Calculated properties

Q: What does PBE0-D3(BJ) give for gaseous B(CH2Ph)Cl2?
A: The d(B-C), centre to ligand is 1.563 Å, the d(B-Cl), centre to ligand is 1.749 Å, the IAO charge on the central B is 0.24 e and the QTAIM charge on the central B is 2.02 e.

Task: estimate the ωB97X-D3(BJ) result for the gas-phase ligand-exchange reaction BCl$_{3}$ + Al(C$_{2}$H$_{5}$)$_{3}$ → BCl$_{2}$CH$_{2}$CH$_{3}$ + Al(C$_{2}$H$_{5}$)$_{2}$Cl.
Answer: distance between the newly bonded B and C atoms in the first product 1.56 Å, Mayer bond order (MBO) of the newly formed B–C bond in the first product 1.15, Hirshfeld charge q(B) in the first product 0.18 e, length of the newly formed Al–Cl bond in the second product 2.11 Å, Al-Cl Mayer BO (bond formed, product 2) 1.14 and q$_{Hirshfeld}$(Al) in product 2 0.56 e

Q: What does ωB97X-D3(BJ) give for the product complex of the gas-phase ligand exchange Rh(CH2CHCH2)3 + BH3 → RhH(CH2CHCH2)2 + BH2CH2CHCH2 (singlet)?
A: The B–C distance (bond formed in the reaction) is 1.61 Å and the bond order (Mayer) of the B–C bond formed on going from reactants to products is 1.03.

Task: estimate the ωB97X-D3(BJ) result for gaseous BMe2(OH2)⁺ (singlet, cation of: aquadimethylboron).
Answer: distance from the boron centre to a ligand carbon atom 1.538 Å, distance between the boron and oxygen atoms 1.499 Å, C–B–C valence angle 133 degrees and angle subtended at B by C and O 114 degrees